Simulation summary

Crystal	Case	Theory	Remark	ΔE_rxn for passivation at EF = (EC + EV)/2 of Si0.75Ge0.25 (molecular F2 reservoir, negative = exothermic) [eV]	Passivation energy using HF, liberating 1/2 H2, negative when exothermic, with EF at gap centre of Si0.75Ge0.25 [eV]
Si dangling bond (backed by three Si) with added F near the interface of SiO2 on Si0.75Ge0.25(001) strained to Si	0.8 Å into the Si0.75Ge0.25 from interface 2	HSE	one site in one model; the site was built around H, so may be tight; a lower structure may be missing; not checked against measurements	-4.72	-1.81